{"formula": "GeSb₆S₁₀", "sg": "R-3m", "case": "+3% (0001) biaxial strain", "xc": "HSE", "theoretical band gap [eV]": 0.61}